According to harmonic transition-state theory on rev-vdW-DF2, the elementary step (CH3)3CNH2* → (CH3)3CNH* + H* on CH2CHCHCH2-covered Mo(110) with 1.8 preadsorbed CH2CHCHCH2 per nm² (1.12 nm² of surface per periodic cell) (remark: this method missed its lab check on clean surfaces' barriers; the layer has a lower arrangement that the search missed; any barrier to entering the layer is left out; may be too fast, as any rise to the separated fragments isn't counted) has a log10 of the unblocked reaction probability per gas-surface encounter at 300 °C (no blocking by the layer) of 0.0.